With DFT-PBE, we obtain for MnCo₂NiAl₄ [Cmmm] a near-Fermi-level density of states (DOS, window half-width ≈ 0.4 eV) of 0.519 states/eV per atom, a degree of spin polarisation around E_F of -28.21 % and a largest local magnetic moment (spin contribution) of 1.375 μB.

With DFT (LDA), we obtain for Ta₂Cr₃NbC₆ [Pmmm] (+1.5% uniaxial strain along [010], other dimensions held) a near-Fermi-level density of states (DOS, window half-width ≈ 0.4 eV) of 0.688 states/eV per atom, a degree of spin polarisation around E_F of 35.33 % and a largest local magnetic moment (spin contribution) of 1.654 μB.

With optB88-vdW, we obtain for ZrTiVN₃ [P3m1] a near-Fermi-level density of states (DOS, window half-width ≈ 0.4 eV) of 0.569 states/eV per atom.

Calculations on Pt₄PdNi₃Si₈ [Pm] (-1.6% biaxial strain in the (001) plane) with DFT (LDA) yield a near-Fermi-level density of states (DOS, window half-width ≈ 0.4 eV) of 0.266 states/eV per atom, an elastic strain energy of 6.779 meV per atom and a mean in-plane stress σ_∥ (positive = tensile) of -4.870 GPa.

Calculations on iron digermanide (FeGe₂) [Fmmm] with RPBE yield a near-Fermi-level density of states (DOS, window half-width ≈ 0.4 eV) of 0.424 states/eV per atom and a largest local magnetic moment (spin contribution) of 1.339 μB. As measured, FeGe2 (I4/mcm) has an ordered moment of 1 μB (for Fe, 4.2 K, approximate).

Calculations on ordered Hf₀.₂₅Ti₀.₇₅Si₂ [C222] (+2% biaxial strain in the (001) plane) with DFT-PBEsol yield a near-Fermi-level density of states (DOS, window half-width ≈ 0.4 eV) of 0.362 states/eV per atom and a mean in-plane stress σ_∥ (positive = tensile) of 6.911 GPa.

Calculations on SnPbSi2P2As2 [Cm] with DFT-PBEsol yield a near-Fermi-level density of states (DOS, window half-width ≈ 0.4 eV) of 0.364 states/eV per atom.

Calculations on TaAlN₂ [P6̄] with DFT-PBE yield a near-Fermi-level density of states (DOS, window half-width ≈ 0.4 eV) of 0.208 states/eV per atom.

With optB88-vdW, we obtain for Ti3W3Al2C4 [P-3m1] (-2.25% biaxial strain in the (10-10) plane, other dimensions held) a near-Fermi-level density of states (DOS, window half-width ≈ 0.4 eV) of 0.328 states/eV per atom.

With DFT-PBE, we obtain for SnSi₅C₄Ge₂ [P3m1] (+2.4% uniaxial strain along [1-100]) a near-Fermi-level density of states (DOS, window half-width ≈ 0.4 eV) of 0.156 states/eV per atom and a uniaxial stress σ (positive in tension) of 3.808 GPa.

With DFT-PBEsol, we obtain for Sr₃Ru₂O₅Br₂ [I4/mmm] (-3% biaxial strain in the (001) plane) a near-Fermi-level density of states (DOS, window half-width ≈ 0.4 eV) of 0.560 states/eV per atom, an elastic strain energy of 10.94 meV per atom and a mean in-plane stress σ_∥ (positive = tensile) of -4.177 GPa.

Calculations on Pb3C2Ge [P3m1] with DFT-PBE yield a near-Fermi-level density of states (DOS, window half-width ≈ 0.4 eV) of 0.227 states/eV per atom.

Calculations on Hf₄ZrNbN₆ [P3m1] with SCAN yield a near-Fermi-level density of states (DOS, window half-width ≈ 0.4 eV) of 0.307 states/eV per atom.

With DFT-r2SCAN, we obtain for CoAgNi [P3m1] (-1.5% uniaxial strain along [0001]) (remark: doubtful) a near-Fermi-level density of states (DOS, window half-width ≈ 0.4 eV) of 0.919 states/eV per atom and a largest local magnetic moment (spin contribution) of 1.961 μB.

Calculations on Ni4In5Ga3 [P-43m] with DFT (LDA) (remark: doubtful) yield a near-Fermi-level density of states (DOS, window half-width ≈ 0.4 eV) of 0.403 states/eV per atom.

With DFT-PBE, we obtain for Nb2Se3Te [P-3m1] (P-3m1 order with 5% unlike pairs) (remark: doubtful) a near-Fermi-level density of states (DOS, window half-width ≈ 0.4 eV) of 0.745 states/eV per atom.